Formula, Case, Functional, Remark, Result
GaSb (F-43m) with Ge on 3.12% of the Ga sites (5.5×10²⁰ cm⁻³), "periodic array of neutral dopants, at the undoped r2SCAN+rVV10 lattice, no spin-orbit coupling", r²SCAN, not checked against measurements; the sampled k-points may miss some valleys, penetration of the Fermi level into the conduction band of the impurity-free host with as many electrons in a uniform positive background 0.539 eV
non-crystalline GeSe₂, "reaction Ge-Se + HBr → Ge-Br + H-Se of one molecule with one Ge-Se bond, before reaction, molecule adjacent to a single bond of length 2.39 Å selected for low TS energy, target Ge bound to 4 Se, departing Se bound to 2 Ge with a bond angle of 103°", r2SCAN+rVV10, a learned potential made the glass, distance between the attacked Ge and the leaving Se 2.41 Å; Ge···Br separation of the attacked centre and the guest molecule's Br 3.61 Å; Br(molecule)–H(transferred) distance 1.46 Å; d(Se_leaving–H_transferred) 2.28 Å